{"formula": "MnSe6Sr2Ti", "sg": "P-3m1, #164", "xc": "TM", "density of states within about 0.4 eV of the Fermi energy [states/eV per atom]": 0.366, "spin polarization near the Fermi level [%]": 0.32, "largest single-site spin moment (m_max) [Bohr magnetons]": 2.715}
{"formula": "Ag4Au3Sn2", "sg": "C2/m, #12", "xc": "PET-OMAD-S (machine-learned potential)", "minimum optical phonon frequency ω_min at the Γ point (imaginary modes negative) [cm-1]": 43.34}
{"formula": "TaNbCo2Cu2", "sg": "Cm", "case": "neutral Cu vacancy (next to 1 Co and 5 Cu), 36-atom cell, from the pure elements", "xc": "DFT (PBEsol)", "defect formation energy [eV]": 1.51}
{"formula": "CuMg4O5 (110) surface", "sg": "I4/mmm, #139", "case": "8.4-Å-thick slab", "xc": "r2SCAN+D4", "remark": "doubtful: it includes the strain energy of another functional's geometry", "surface energy per unit area [J/m2]": 1.10}